Simulation summary

According to r2SCAN+rVV10 with HSE06 band edges, a film of cubic Cs₂PbCl₆ (110) on tetragonal LaOCl (001) has a valence band lineup (Cs₂PbCl₆ measured from LaOCl) of -0.80 eV and a conduction band lineup (Cs₂PbCl₆ measured from LaOCl) of -3.98 eV.